Calculated properties

triply charged cation [Au(C3H4N2)(H2O)3]³⁺ in water, square planar, singlet, ligand bound by 1 ring N, protonated at ring N; ligand, in any protonation state: pyrazole
functional: B3LYP-D4/C-PCM with 12 explicit outer waters
average distance between Au and the coordinating ring N of the ligand: 2.006 Å
Au–water bond distance (avg.): 2.001 Å
nHB donated to outer-shell waters: 7
number of HOH···solute hydrogen bonds from the outer waters: 0.00

CH3C(CH)CH adsorbed on Mo(321)
functional: rev-vdW-DF2
smallest bond length between C of the adsorbate and Mo of the surface: 2.21 Å
longest C–H bond in the adsorbed species: 1.10 Å
maximum C-C bond length within the adsorbate: 1.51 Å

the gas-phase reaction MoCl4 + NH3 → MoCl3(NH2) + HCl
functional: transition-state theory on r²SCAN-D4//PBE0-D3(BJ)
remark: not checked against measurements; the saddle lies below the separated products; the barrier from the reactants' complex may be much higher
log10 of the pseudo-first-order rate constant in s⁻¹ at 100 Pa of co-reactant and 200 °C: -2.4
log10 of the pseudo-first-order rate constant in s⁻¹ at 100 Pa of co-reactant and 300 °C: -1.3
log10 of the pseudo-first-order rate constant in s⁻¹ at 100 Pa of co-reactant and 400 °C: -0.6

CH3N(CH3)CH2CHN(C)CH3 adsorbed on the Al/Co-terminated CoAl(110) surface
functional: rev-vdW-DF2
smallest bond length between C of the adsorbate and Co of the surface: 1.77 Å
smallest bond length between C of the adsorbate and Al of the surface: 2.44 Å
smallest bond length between N of the adsorbate and Al of the surface: 2.21 Å
longest C–N bond in the adsorbed species: 1.48 Å
C–C bond distance in the adsorbate: 1.52 Å

zinc-blende-type Al0.67Sc0.33N alloyed with In at a cation fraction of 16.7%, fully relaxed Al24Sc16In8N48 supercell, one special quasi-random structure
functional: r²SCAN+rVV10
mean net Bader charge of Al: 2.48 e
mean net Bader charge of Sc: 1.87 e
mean net Bader charge of In: 1.48 e
mean net Bader charge of N: -2.11 e

InGaZnO4 (amorphous, low density, 5.53 g/cm³), O atom (neighbours Ga at 1.85 Å (which has 5 O), Ga at 1.87 Å (4 O), In at 2.19 Å (5 O)), pristine structure from quench run 5
functional: r²SCAN
remark: not checked against measurements; a learned potential made the glass
initial-state O 1s binding energy relative to the average for oxygen in the defect-free film: -0.22 eV

slab model of the orthorhombic Pca21 HfO2 (001) surface (free-standing, 6 cation layers), polar axis c, 1×2 cell, with 2 × (OH⁻ added on the positive face and H⁺ added on the negative face), doped with 1 Al for Hf and 1 interstitial H per 52 Å² cell, dopants in the outermost cation layer at the polarization's positive face
functional: PBEsol on r²SCAN+rVV10 geometries
remark: not checked against measurements
Al doping energy ΔE with uptake of corundum Al2O3 and H2O and release of m-HfO2: -0.873 eV per Al

α-quartz SiO2, Cr substitutional on Si (Cr_Si), charge -1, spin 3/2, about C2 symmetry, nucleus: O with 1 Si at 1.58 Å and 1 Cr at 1.83 Å, 1.83 Å from the atom with the most spin, mean of 2 alike
functional: HSE06
l = 1 component of the spin population in the atom's PAW sphere: 0.012 electrons

reaction SiH2(OH)-SiH(SiH3)2 + HF2⁻ (Si-Si cleavage, aqueous, Si cluster model), 3 additional explicit H₂O, etchant at 1 mol L⁻¹, associative reaction path
functional: B3LYP-D4/C-PCM
remark: this method missed its lab check
G(top) − G(bottom) at 25 °C for the two points that set the ωB97M-V barrier: 60.0 kJ mol⁻¹

MgO (space group Fm-3m), Zn on Mg's site, neutral
functional: PBEsol
distance between Zn and its 6 nearest O neighbours: 2.13 Å
spring constant along the Zn–O axis for each of the 6 nearest O atoms: 1.4 eV/Å²

gas-phase reaction GeCl2(NH2Me) → GeCl2 + MeNH2
functional: ωB97M(2)//PBE0-D3(BJ)
remark: not checked against measurements
DH_298 (bond dissociation enthalpy): 104.3 kJ mol⁻¹

clean c-TaN(100) with a distorted structure, surface Ta atom (bonded to H and 5 N; 0.5 Å below the adsorbate-free surface's top heavy atom) beside reacted HCl (split into Cl (on Ta) and H (on Ta)), at a coverage of 0.65/nm²
functional: RPBE ΔSCF on r²SCAN+rVV10 geometries
remark: its lab check passed, but had no case like this; the thin slab distorts; the surface is metastable, as it has a lower form; the slab is probably too thin, so it may be 0.4 eV off; other products may be lower
Ta 4f7/2 core-level shift with respect to the substrate line: -0.33 eV